Computed values

B6O13Zn4 in I-43m, #217, substitutional Cu on the Zn site, 1/8 substitution; r2SCAN meta-GGA; lattice constant a 7.461 Å; mean distance from the doped site to its 4 nearest neighbours 1.972 Å; change in volume per atom -0.071 %
SrIr2In2 in I4/mmm, Ge substituting for In, 1 in 10; HSE06 hybrid DFT; density of states within about 0.4 eV of the Fermi level 0.400 states/eV per atom
Al2PAs in P1; HSE06 hybrid DFT; theoretical widest gap near the Fermi level 2.383 eV; theoretical gap between filled and empty levels 2.383 eV
I2Sr in R-3m, #166, two-dimensional structure, 2-layer-thick film; rVV10; hole mass (harmonic mean over directions) 2.425 m_e
ordered Mg0.4Cd0.4Hg0.2Te in Cm, #8, substitutional I on the Te site (next to 2 Hg and 2 Mg), 1/15 substitution; rSCAN (remark: doubtful: it includes the strain energy of another functional's geometry); substitution energy 0.57 eV
CoFe3Ni3Pt in Fmmm, #69, substitutional Cu on the Ni site (site 1 of 3), Cu doping level: 8.33%; optB88-vdW; density of states within about 0.4 eV of the Fermi level 0.906 states/eV per atom; spin polarisation near the Fermi level -40.00 %; net spin moment of the cell 46.53 μB; largest spin moment on one atom 2.689 μB
NiPt2Zr3 in P2_1/m, #11; BEEF-vdW (remark: doubtful: it includes the strain energy of another functional's geometry); formation energy -0.82 eV per atom
Ca3MoO6 in R-3, #148, substitutional vanadium on the Mo site (site 2 of 2), 1/4 substitution; r2SCAN meta-GGA; substitution energy 1.64 eV
B4Ir3Rh3Sc2 in P2/m, #10, substitutional Pd on the Rh site (site 1 of 3), 1/6 substitution; r2SCAN meta-GGA; lattice constant a 5.328 Å; lattice constant b 3.087 Å; lattice constant c 9.321 Å; mean distance from the doped site to its 4 nearest neighbours 2.221 Å; change in volume per atom 0.530 %
BaSrSe2O6 in R-3, neutral O interstitial, 30-atom cell, from the pure elements; SOGGA11 (remark: doubtful: it includes the strain energy of another functional's geometry); formation energy -0.54 eV
BBiS4Sr in C2/m, #12; HSE06 hybrid DFT; theoretical band gap 2.54 eV
Ge3Si4Sn5 in P3m1, #156, substitutional Al on the Ge site (next to 3 Ge and 1 Sn), 1/9 substitution; GAM (remark: doubtful); substitution energy 1.40 eV